optB86b-vdW gives AlB5N6 (P-62m) (remark: doubtful: it includes the strain energy of another functional's geometry) a mixing energy relative to BN and AlN in the P-6m2 structure of 157.7 meV per atom.